Simulation summary

crystal  space group  method  shear modulus [GPa]  Young's modulus [GPa]
cubic Au2 Er1 Tm1  #225  r²SCAN  38  101
tetragonal Ge3 Pr3 Sm2  #83  r²SCAN  15  41
Al3VO6  Pna21  r²SCAN  85  222
monoclinic Ce3 La6 N10  #8  r²SCAN  29  80
La12Cu11Sb16  P-4  r²SCAN  44  110
orthorhombic Li2 S1 Se2 Si1  #36  r²SCAN  15  40
tetragonal Cd2 Re3 Ti5  #99  r2SCAN+rVV10  69  179
orthorhombic O5 Sb1 V1  #19  r2SCAN+U  47  115